gaseous AlH3(OMe2) (name: (dimethyl ether)trihydridoaluminium) was studied in PBE0-D3(BJ)//ωB97X-D3(BJ) (remark: not checked against measurements; the ion is at best metastable), where its anion vertical detachment energy (the anion is in loosely held pieces) equals 1.26 eV.
gaseous ReI5 (name: rhenium pentaiodide) was studied in ωB97M-V//ωB97X-D3(BJ) (remark: not checked against measurements; far from the other functionals; includes a large, rough spin-orbit shift; probably a little low, as the bonds to iodine come out too short), where its anion vertical detachment energy equals 4.33 eV.
Within CCSD(T)//ωB97X-D3(BJ), gaseous SiH2=NH (name: silanimine) (remark: not checked against measurements) is found to have an anion vertical detachment energy of 0.99 eV.
Within CCSD(T)//ωB97X-D3(BJ), gaseous WF(NH2) (name: amidofluorotungsten) (remark: not checked against measurements) is found to have an anion vertical detachment energy of 1.24 eV.
Within ωB97M-V//ωB97X-D3(BJ), gaseous CHF2OCH3 (name: difluoromethyl methyl ether) (remark: not checked against measurements; spin-contaminated; the ion is at best metastable) is found to have an anion vertical detachment energy (the anion is in loosely held pieces) of 4.50 eV.
Within B2GP-PLYP-D3(BJ)//ωB97X-D3(BJ), gaseous Fe(CO)4(SMe2) (name: tetracarbonyl(dimethyl sulfide)iron) (remark: not checked against measurements; spin-contaminated) is found to have an anion vertical detachment energy (the anion is in loosely held pieces) of 2.66 eV.
Within CCSD(T)//ωB97X-D3(BJ), gaseous ZrMe(OMe) (name: methoxo(methyl)zirconium) (remark: not checked against measurements) is found to have an anion vertical detachment energy of 0.84 eV.
gaseous GeMe2I2 (name: diiododimethylgermane) was studied in B2GP-PLYP-D3(BJ)//ωB97X-D3(BJ) (remark: not checked against measurements; probably a little low, as the bonds to iodine come out too short), where its anion vertical detachment energy equals 2.42 eV.
Within r²SCAN-D4//ωB97X-D3(BJ), gaseous SiF2Cl2 (name: dichlorodifluorosilane) (remark: not checked against measurements) is found to have an anion vertical detachment energy of 2.86 eV.
gaseous C2F5COF (name: pentafluoropropionyl fluoride) was studied in B2GP-PLYP-D3(BJ)//ωB97X-D3(BJ) (remark: not checked against measurements), where its anion vertical detachment energy equals 1.84 eV.
Within CCSD(T)//ωB97X-D3(BJ), gaseous WI (name: tungsten monoiodide) (remark: not checked against measurements; includes a large, rough spin-orbit shift; a ground state's spin is unsure; probably a little low, as the bonds to iodine come out too short) is found to have an anion vertical detachment energy of 1.79 eV.
gaseous InMe3(NH3) (name: amminetrimethylindium) was studied in B2GP-PLYP-D3(BJ)//ωB97X-D3(BJ) (remark: not checked against measurements; the ion is at best metastable), where its anion vertical detachment energy (the anion is in loosely held pieces) equals 1.12 eV.
gaseous 2-C4F6 (name: hexafluoro-2-butyne) was studied in r²SCAN-D4//ωB97X-D3(BJ) (remark: not checked against measurements), where its anion vertical detachment energy equals 2.54 eV.
Within B2GP-PLYP-D3(BJ)//ωB97X-D3(BJ), gaseous TaF(NH2) (name: amidofluorotantalum) (remark: not checked against measurements; a ground state's spin is unsure) is found to have an anion vertical detachment energy of 1.04 eV.
gaseous ZrCl2I (name: dichloroiodozirconium) was studied in ωB97M-V//ωB97X-D3(BJ) (remark: not checked against measurements; a ground state's spin is unsure; probably a little low, as the bonds to iodine come out too short), where its anion vertical detachment energy equals 1.80 eV.
gaseous PH(NH2) (name: amidohydridophosphorus) was studied in ωB97M-V//ωB97X-D3(BJ) (remark: not checked against measurements), where its anion vertical detachment energy equals 1.00 eV.
gaseous 1,3-C4F6 (name: hexafluoro-1,3-butadiene) was studied in CCSD(T)//ωB97X-D3(BJ) (remark: not checked against measurements), where its anion vertical detachment energy equals 1.61 eV.
gaseous HfCl(OH) (name: chloro(hydroxo)hafnium) was studied in ωB97M-V//ωB97X-D3(BJ) (remark: not checked against measurements), where its anion vertical detachment energy equals 0.82 eV.
Within r²SCAN-D4//ωB97X-D3(BJ), gaseous Si(vinyl)F3 (name: trifluoro(vinyl)silane) (remark: not checked against measurements; the ion is at best metastable) is found to have an anion vertical detachment energy of 0.47 eV.
gaseous W(NH2)2 (name: diamidotungsten) was studied in ωB97M-V//ωB97X-D3(BJ) (remark: not checked against measurements), where its anion vertical detachment energy equals 0.92 eV.
gaseous Zr(NMe2)(OH) (name: (dimethylamido)(hydroxo)zirconium) was studied in ωB97M-V//ωB97X-D3(BJ) (remark: not checked against measurements), where its anion vertical detachment energy equals 0.61 eV.
gaseous WI6 (name: tungsten hexaiodide) was studied in B2GP-PLYP-D3(BJ)//ωB97X-D3(BJ) (remark: not checked against measurements; probably a little low, as the bonds to iodine come out too short), where its anion vertical detachment energy equals 3.63 eV.
gaseous RuHF3 (name: trifluorohydridoruthenium) was studied in PBE0-D3(BJ)//ωB97X-D3(BJ) (remark: not checked against measurements), where its anion vertical detachment energy equals 3.91 eV.